First-principles data

Task: estimate the rev-vdW-DF2 result for Cu substituting for one N atom in the outermost layer of the TiN(100) surface (Cu does not stay on-site when relaxed) (remark: this method missed its lab check on pure metals; reference state: run without spin, though it may be magnetic).
Answer: ΔE_seg (this site minus the equivalent site at 4.3 Å depth) -2.79 eV

Q: What does BEEF-vdW on rescaled rev-vdW-DF2 geometries give for Sc-terminated ScSi(010) with one Si atom 0.4 Å below the surface replaced by S (c < a < b setting, S moves off the lattice site on relaxation) (remark: the same calculation in rev-vdW-DF2 missed its lab check on pure metals; reference state: run without spin, though it may be magnetic)?
A: The ΔE_seg (this site minus the equivalent site at 5.4 Å depth) is -1.37 eV.

Task: estimate the HSE06 on r2SCAN geometries (VASP) result for O_Si at a single Shockley stacking fault (1SSF) of type (3,1) on (0001) in SiC (space group No. 186) (4H polytype, Zhdanov notation read towards the Si face, charge state 0) (remark: not checked against measurements).
Answer: segregation energy at the site closest to the fault plane (relative to the bulk hexagonal site, negative if bound) 0.006 eV and minimum segregation energy near the stacking fault (bulk h-site reference, negative for binding) -0.011 eV

Q: What does BEEF-vdW on rescaled rev-vdW-DF2 geometries give for Al-terminated NiAl(100) with one Ni atom 1.4 Å below the surface replaced by Nb (remark: the same calculation in rev-vdW-DF2 missed its lab check on pure metals; metastable, as a structure with a displaced host atom lies lower)?
A: The ΔE_seg (this site minus the equivalent site at 4.3 Å depth) is -0.98 eV.